Simulation summary

Within AM05, a (11-20) slab of Mg2Pd4AuBi (space group R-3m, no. 166) (4.5 Å film) is found to have a work function of 4.0 eV.
A (100) slab of RhPd3 (space group I4/mmm, no. 139) (5.8 Å film) was studied in HSE06 (remark: doubtful), where its work function equals 4.8 eV.
The (11-20) surface of LaAu2ZnGa2 (space group P-3m1) (8.7 Å film) was studied in BEEF-vdW, where its work function equals 4.1 eV.
Within rVV10, the (10-11) surface of Mg8ScPt6 (space group R-3) (12.3 Å film) is found to have a work function of 3.9 eV.
Within HISS, a (10-11) slab of Ti7Ni6 (space group R-3m, no. 166) (4.1 Å film) is found to have a work function of 4.1 eV.
A (100) slab of MoSi2-type Au2Al (6.7 Å film) was studied in HISS, where its work function equals 4.3 eV.
A (001) slab of ZrGe (space group Pnma, no. 62) (13.4 Å film) was studied in HSE06, where its work function equals 3.7 eV.
Within PBEsol, the (001) surface of Co5Ga6 (space group Immm) (6.0 Å film) is found to have a work function of 4.8 eV.